Computed values

## Bi4Hf5 (I4/m)
r2SCAN, intrinsic part, bands filled at 300 K results
remark: without its moments
unconventional spin Hall conductivity (r²SCAN, spin polarisation along the spin flow): 136 ħ/e S/cm
spin Hall conductivity σ_SH from the r2SCAN meta-GGA: -408 ħ/e S/cm

## Ta5Ga3 (I4/mcm)
r2SCAN, intrinsic part, bands filled at 300 K results
unconventional spin Hall conductivity (r²SCAN, spin polarisation along the spin flow): 99 ħ/e S/cm
spin Hall conductivity σ_SH from the r2SCAN meta-GGA: -803 ħ/e S/cm

## TiSb2H (R3m)
r2SCAN, intrinsic part, bands filled at 300 K results
unconventional spin Hall conductivity (r²SCAN, spin polarisation along the spin flow): 44 ħ/e S/cm
spin Hall conductivity σ_SH from the r2SCAN meta-GGA: -36 ħ/e S/cm

## Bi3Ba7O2 (I4/mmm)
r2SCAN, intrinsic part, bands filled at 300 K results
unconventional spin Hall conductivity (r²SCAN, spin polarisation along the spin flow): 97 ħ/e S/cm
spin Hall conductivity σ_SH from the r2SCAN meta-GGA: -96 ħ/e S/cm

## PdTh (Pnma)
r2SCAN, intrinsic part, bands filled at 300 K results
unconventional spin Hall conductivity (r²SCAN, spin polarisation along the spin flow): 411 ħ/e S/cm
spin Hall conductivity σ_SH from the r2SCAN meta-GGA: 489 ħ/e S/cm

## Ta5Sr2O9 (P4/mmm)
r2SCAN, intrinsic part, bands filled at 300 K results
unconventional spin Hall conductivity (r²SCAN, spin polarisation along the spin flow): 29 ħ/e S/cm
spin Hall conductivity σ_SH from the r2SCAN meta-GGA: -26 ħ/e S/cm

## Ru2Lu3Ge3 (Cmcm)
r2SCAN, intrinsic part, bands filled at 300 K results
unconventional spin Hall conductivity (r²SCAN, spin polarisation along the spin flow): 66 ħ/e S/cm
spin Hall conductivity σ_SH from the r2SCAN meta-GGA: 7 ħ/e S/cm

## Hf3As2 (Pnma)
r2SCAN, intrinsic part, bands filled at 300 K results
unconventional spin Hall conductivity (r²SCAN, spin polarisation along the spin flow): 212 ħ/e S/cm
spin Hall conductivity σ_SH from the r2SCAN meta-GGA: -548 ħ/e S/cm

## BeMo2 (I4/mcm)
r2SCAN, intrinsic part, bands filled at 300 K results
unconventional spin Hall conductivity (r²SCAN, spin polarisation along the spin flow): 280 ħ/e S/cm
spin Hall conductivity σ_SH from the r2SCAN meta-GGA: -832 ħ/e S/cm

## AgPt2Ca2 (Immm)
r2SCAN, intrinsic part, bands filled at 300 K results
unconventional spin Hall conductivity (r²SCAN, spin polarisation along the spin flow): 326 ħ/e S/cm
spin Hall conductivity σ_SH from the r2SCAN meta-GGA: 216 ħ/e S/cm

## tantalum hemicarbide (Ta2C) (Pbcn)
r2SCAN, intrinsic part, bands filled at 300 K results
unconventional spin Hall conductivity (r²SCAN, spin polarisation along the spin flow): 63 ħ/e S/cm
spin Hall conductivity σ_SH from the r2SCAN meta-GGA: -1044 ħ/e S/cm

## CaHg3 (P63/mmc)
r2SCAN, intrinsic part, bands filled at 300 K results
unconventional spin Hall conductivity (r²SCAN, spin polarisation along the spin flow): 57 ħ/e S/cm
spin Hall conductivity σ_SH from the r2SCAN meta-GGA: 519 ħ/e S/cm

## Ni2HfSi3 (I4/mmm)
r2SCAN, intrinsic part, bands filled at 300 K results
unconventional spin Hall conductivity (r²SCAN, spin polarisation along the spin flow): 135 ħ/e S/cm
spin Hall conductivity σ_SH from the r2SCAN meta-GGA: 1 ħ/e S/cm